First-principles data

Formula  Symmetry  Case  Functional  Remark  net magnetization [μ_B/atom]
CrSbS$_3$ (chromium antimony trisulfide)  P3m1, no. 156  two-dimensional (2D) nanosheet, layer count 1  rev-vdW-DF2  -  0.60
Fe2CoNiB2  Fmm2  (110) surface, 7.1 Å film  PBEsol  -  0.89
CuNi$_2$I$_6$ (copper nickel iodide)  C2/m, no. 12  two-dimensional (2D) nanosheet, 2-layer  WC  not the ground state  0.39
VMnCrAlO$_6$  R3, no. 146  -  PBE+U  -  0.90
Ni  Fm-3m  (001) surface, 7.0 Å film  PBE  -  0.68
gamma′-AlCo$_3$  -  -  LDA  -  0.32
CoSi$_2$ (cobalt disilicide)  P4/mmm, no. 123  -  PBEsol  -  0.03
HfNbTi2O8  Cmm2  -  PBE  -  0.08
perovskite calcium manganate(100) slab  Pnma, no. 62  5.3 Å slab  LAK  not the ground state  0.60
CrOBr (chromium oxybromide)  Pmmn, no. 59  -  r2SCAN+rVV10  -  1.00
NiPS$_4$  C2/m, no. 12  two-dimensional (2D) nanosheet, 2-layer  HSE06  -  0.17
TiCrBr$_2$Cl$_4$  -  two-dimensional (2D) nanosheet  PBE  -  0.50